{"formula": "Al2Se2S", "sg": "Imm2", "xc": "r2SCAN+rVV10", "mass density [g/cc]": 3.40, "energy relative to competing phases [meV per atom]": 19, "cohesive energy (E_coh) [eV/atom]": 4.26}
{"formula": "Pb7Sn8MoTe16", "sg": "Fmm2", "xc": "r2SCAN+rVV10", "mass density [g/cc]": 7.28, "energy relative to competing phases [meV per atom]": 66, "cohesive energy (E_coh) [eV/atom]": 3.29, "DOS(EF) [per eV per atom]": 0.13}
{"formula": "Y5Ga2Sb", "sg": "I4/mcm", "xc": "DFT (r2SCAN)", "mass density [g/cc]": 5.53, "energy relative to competing phases [meV per atom]": 11, "cohesive energy (E_coh) [eV/atom]": 4.38, "DOS(EF) [per eV per atom]": 0.74}
{"formula": "Pb25Ti7O40", "sg": "P1", "case": "without spin polarization", "xc": "r2SCANh", "mass density [g/cc]": 7.79}
{"formula": "Tl2PbBi", "sg": "P4mm", "xc": "DFT (PBEsol)", "mass density [g/cc]": 11.42, "DOS(EF) [per eV per atom]": 0.39}
{"formula": "Li2PbSiO4", "sg": "I-42m", "xc": "DFT (r2SCAN)", "mass density [g/cc]": 5.66, "energy relative to competing phases [meV per atom]": 40, "cohesive energy (E_coh) [eV/atom]": 5.07}
{"formula": "Ca8Y7Bi8SnSe32", "sg": "C2/m", "xc": "HSEsol", "mass density [g/cc]": 5.57, "energy relative to competing phases [meV per atom]": 38}
{"formula": "Ca4Rh7Sb6", "sg": "Im-3m", "xc": "DFT (r2SCAN)", "mass density [g/cc]": 8.00, "energy relative to competing phases [meV per atom]": -40, "cohesive energy (E_coh) [eV/atom]": 4.46, "DOS(EF) [per eV per atom]": 0.38}
{"formula": "Bi3AsTe6", "sg": "R3m", "xc": "rev-vdW-DF2", "mass density [g/cc]": 7.37, "energy relative to competing phases [meV per atom]": 14}
{"formula": "Rh4Sn5", "sg": "P-4c2", "xc": "r2SCAN+rVV10", "mass density [g/cc]": 9.51, "energy relative to competing phases [meV per atom]": 35, "cohesive energy (E_coh) [eV/atom]": 4.97, "DOS(EF) [per eV per atom]": 0.15}
{"formula": "Cd2Zn2TeSe3", "sg": "C2", "xc": "DFT (r2SCAN)", "mass density [g/cc]": 5.54, "energy relative to competing phases [meV per atom]": 27, "cohesive energy (E_coh) [eV/atom]": 2.60}
{"formula": "Na2Pb2S3", "sg": "P-3m1", "xc": "r2SCAN+rVV10", "mass density [g/cc]": 5.33, "energy relative to competing phases [meV per atom]": 111, "cohesive energy (E_coh) [eV/atom]": 3.34}
{"formula": "Ga4SnSb2Se", "sg": "I-42m", "xc": "DFT (r2SCAN)", "mass density [g/cc]": 5.36, "energy relative to competing phases [meV per atom]": 44, "cohesive energy (E_coh) [eV/atom]": 3.01}
{"formula": "V7Al45", "sg": "C2/m", "xc": "DFT (r2SCAN)", "mass density [g/cc]": 3.17, "energy relative to competing phases [meV per atom]": 17, "cohesive energy (E_coh) [eV/atom]": 3.90, "DOS(EF) [per eV per atom]": 0.38, "experimental value": "density = 3.099 g/cm³ (X-ray)"}
{"formula": "2H-tantalum ditelluride", "xc": "r2SCAN+rVV10", "mass density [g/cc]": 8.75, "energy relative to competing phases [meV per atom]": 26, "DOS(EF) [per eV per atom]": 0.46, "experimental value": "TaTe2 (phase not stated): density = 9.4 g/cm³ (monoclinic)"}
{"formula": "15R-zinc sulfide", "xc": "DFT (r2SCAN)", "mass density [g/cc]": 4.13, "energy relative to competing phases [meV per atom]": -597, "cohesive energy (E_coh) [eV/atom]": 3.19, "experimental value": "ZnS (phase not stated): density = 4.079 g/cm³ (300 K), cohesive energy = 3.18 eV per atom (heats of formation)"}
{"formula": "Y31TcAg32", "sg": "Im-3m", "xc": "DFT (r2SCAN)", "mass density [g/cc]": 6.96, "energy relative to competing phases [meV per atom]": 30, "cohesive energy (E_coh) [eV/atom]": 3.82, "DOS(EF) [per eV per atom]": 0.62}
{"formula": "Ni2InGe", "sg": "Pbcm", "xc": "DFT (r2SCAN)", "mass density [g/cc]": 8.36, "energy relative to competing phases [meV per atom]": 48, "cohesive energy (E_coh) [eV/atom]": 4.10, "DOS(EF) [per eV per atom]": 0.42}
{"formula": "silver dichromate (Ag2Cr2O7)", "sg": "P-1", "xc": "DFT (r2SCAN)", "mass density [g/cc]": 4.91, "energy relative to competing phases [meV per atom]": -19, "cohesive energy (E_coh) [eV/atom]": 4.34, "experimental value": "density = 4.77 g/cm³ (298 K)"}
{"formula": "Ti2AlC MAX phase", "xc": "DFT (r2SCAN)", "mass density [g/cc]": 4.04, "cohesive energy (E_coh) [eV/atom]": 5.94, "DOS(EF) [per eV per atom]": 0.312, "experimental value": "density = 4.1 g/cm³ (211 MAX phase)"}
{"formula": "YCu2O4", "sg": "C2/c", "xc": "r2SCAN+U", "mass density [g/cc]": 6.11, "energy relative to competing phases [meV per atom]": -43}
{"formula": "black orthorhombic cesium lead iodide", "xc": "DFT (r2SCAN)", "mass density [g/cc]": 5.14, "energy relative to competing phases [meV per atom]": -19, "cohesive energy (E_coh) [eV/atom]": 2.66}
{"formula": "orthorhombic thulium orthochromite", "xc": "r2SCAN+U", "mass density [g/cc]": 8.40, "energy relative to competing phases [meV per atom]": -42}
{"formula": "DyNi2P2", "sg": "I4/mmm", "xc": "DFT (r2SCAN)", "mass density [g/cc]": 8.20, "energy relative to competing phases [meV per atom]": -9, "DOS(EF) [per eV per atom]": 0.30}
{"formula": "YNiZn", "sg": "Pnma", "xc": "DFT (r2SCAN)", "mass density [g/cc]": 6.71, "energy relative to competing phases [meV per atom]": -2, "cohesive energy (E_coh) [eV/atom]": 3.84, "DOS(EF) [per eV per atom]": 0.54}
{"formula": "HoCu2Si2", "sg": "I4/mmm", "xc": "DFT (r2SCAN)", "mass density [g/cc]": 7.52, "energy relative to competing phases [meV per atom]": -114, "DOS(EF) [per eV per atom]": 0.22}
{"formula": "layered lithium iron(III) oxide", "sg": "R-3m", "xc": "r2SCAN+U", "mass density [g/cc]": 4.30, "energy relative to competing phases [meV per atom]": 27, "experimental value": "LiFeO2 (cubic, Fm-3m): density = 4.368 g/cm³ (single crystal)"}
{"formula": "Hf6FePb2", "sg": "P-62m", "xc": "DFT (r2SCAN)", "mass density [g/cc]": 13.37, "energy relative to competing phases [meV per atom]": -25, "cohesive energy (E_coh) [eV/atom]": 5.54, "DOS(EF) [per eV per atom]": 0.69}
{"formula": "magnesium tetraboride (MgB4)", "sg": "Pnma", "xc": "DFT (r2SCAN)", "mass density [g/cc]": 2.53, "energy relative to competing phases [meV per atom]": -7, "cohesive energy (E_coh) [eV/atom]": 5.47, "experimental value": "density = 2.495 g/cm³ (pycnometry)"}
{"formula": "YScV2O8", "sg": "I-4m2", "xc": "DFT (r2SCAN)", "mass density [g/cc]": 4.02, "energy relative to competing phases [meV per atom]": 17, "cohesive energy (E_coh) [eV/atom]": 6.53}
{"formula": "Ta5W", "sg": "C2/m", "xc": "DFT (r2SCAN)", "mass density [g/cc]": 17.07, "energy relative to competing phases [meV per atom]": 11, "cohesive energy (E_coh) [eV/atom]": 7.99, "DOS(EF) [per eV per atom]": 1.03}
{"formula": "ZnRuO4", "sg": "Cmmm", "xc": "DFT (r2SCAN)", "mass density [g/cc]": 6.04, "cohesive energy (E_coh) [eV/atom]": 4.28, "DOS(EF) [per eV per atom]": 0.137}